At the WC level, WMoSi4 in I41/amd shows a density of states within about 0.4 eV of the Fermi energy of 0.122 states/eV per atom.